Simulation summary

* MnSn(BO<sub>3</sub>)<sub>2</sub> (space group No. 148): r²SCAN+U 3d-projected electron count per Mn site in the occupied bands 5.1, occupied Mn 3d band center relative to the valence band maximum -1.96 eV, 5s-projected electron count per Sn site in the occupied bands 0.7, occupied Sn 5s band center relative to the valence band maximum -8.38 eV, 5p-projected electron count per Sn site in the occupied bands 0.9, occupied Sn 5p band center relative to the valence band maximum -5.96 eV
* C<sub>8</sub>H<sub>10</sub>O<sub>8</sub>P<sub>2</sub>U (space group No. 14): r²SCAN+rVV10 6d-projected electron count per U site in the occupied bands 1.7, occupied U 6d band center relative to the valence band maximum -4.22 eV, 5f-projected electron count per U site in the occupied bands 2.5, occupied U 5f band center relative to the valence band maximum -2.55 eV, 1s-projected electron count per H site in the occupied bands 0.6, occupied H 1s band center relative to the valence band maximum -5.52 eV
* gold tin phosphide AuSn<sub>2</sub>P (space group No. 166): DFT-r2SCAN 5d-projected electron count per Au site in the occupied bands 9.6, gold 5d band centre (filled states only, Fermi level at zero) -4.83 eV, 5s-projected electron count per Sn site in the occupied bands 1.6, tin 5s band centre (filled states only, Fermi level at zero) -6.81 eV, 5p-projected electron count per Sn site in the occupied bands 2.3, tin 5p band centre (filled states only, Fermi level at zero) -3.95 eV
* palladium phosphide Pd<sub>2</sub>P (space group No. 225): DFT-r2SCAN 4d-projected electron count per Pd site in the occupied bands 9.1, palladium 4d band centre (filled states only, Fermi level at zero) -3.78 eV, 3p-projected electron count per P site in the occupied bands 3.6, phosphorus 3p band centre (filled states only, Fermi level at zero) -5.28 eV
* intermetallic La<sub>3</sub>In<sub>2</sub>Ga<sub>2</sub> (space group No. 12): DFT-r2SCAN 5p-projected electron count per In site in the occupied bands 2.1, indium 5p band centre (filled states only, Fermi level at zero) -1.53 eV, 4s-projected electron count per Ga site in the occupied bands 1.0, gallium 4s band centre (filled states only, Fermi level at zero) -6.44 eV, 4p-projected electron count per Ga site in the occupied bands 2.2, gallium 4p band centre (filled states only, Fermi level at zero) -2.21 eV
* Ca2Au2AsP (space group P-6m2): DFT-r2SCAN 5d-projected electron count per Au site in the occupied bands 9.6, gold 5d band centre (filled states only, Fermi level at zero) -5.78 eV, 4s-projected electron count per As site in the occupied bands 1.8, arsenic 4s band centre (filled states only, Fermi level at zero) -11.98 eV, 4p-projected electron count per As site in the occupied bands 4.5, arsenic 4p band centre (filled states only, Fermi level at zero) -3.82 eV
* intermetallic Sc<sub>4</sub>MgHf<sub>2</sub> (space group No. 166): DFT-r2SCAN 3d-projected electron count per Sc site in the occupied bands 1.9, scandium 3d band centre (filled states only, Fermi level at zero) -0.90 eV, 5d-projected electron count per Hf site in the occupied bands 3.1, hafnium 5d band centre (filled states only, Fermi level at zero) -1.52 eV
* niobium chromium boride NbCrB<sub>2</sub> (space group No. 38): DFT-r2SCAN 4d-projected electron count per Nb site in the occupied bands 4.1, niobium 4d band centre (filled states only, Fermi level at zero) -3.62 eV, 3d-projected electron count per Cr site in the occupied bands 5.1, chromium 3d band centre (filled states only, Fermi level at zero) -2.53 eV, 2p-projected electron count per B site in the occupied bands 2.5, boron 2p band centre (filled states only, Fermi level at zero) -4.91 eV
* lanthanum iridium silicide La<sub>2</sub>IrSi (space group No. 11): DFT-r2SCAN 5d-projected electron count per La site in the occupied bands 2.2, lanthanum 5d band centre (filled states only, Fermi level at zero) -2.11 eV, 4f-projected electron count per La site in the occupied bands 0.2, lanthanum 4f band centre (filled states only, Fermi level at zero) -1.75 eV, 5d-projected electron count per Ir site in the occupied bands 8.0, iridium 5d band centre (filled states only, Fermi level at zero) -2.75 eV
* La3Ga8 (space group Immm): DFT-r2SCAN 4p-projected electron count per Ga site in the occupied bands 2.1, gallium 4p band centre (filled states only, Fermi level at zero) -3.02 eV
* C<sub>11</sub>H<sub>11</sub>FO<sub>2</sub> (space group No. 4): r²SCAN+rVV10 2p-projected electron count per C site in the occupied bands 2.8, occupied C 2p band center relative to the valence band maximum -5.14 eV, 1s-projected electron count per H site in the occupied bands 0.7, occupied H 1s band center relative to the valence band maximum -5.82 eV, 2p-projected electron count per O site in the occupied bands 4.4, occupied O 2p band center relative to the valence band maximum -4.15 eV
* titanium tantalum sulfide Ti<sub>2</sub>TaS<sub>6</sub> (space group No. 162): r²SCAN+rVV10 3d-projected electron count per Ti site in the occupied bands 2.7, titanium 3d band centre (filled states only, Fermi level at zero) -3.57 eV, 5d-projected electron count per Ta site in the occupied bands 3.6, 3p-projected electron count per S site in the occupied bands 4.5, sulfur 3p band centre (filled states only, Fermi level at zero) -3.63 eV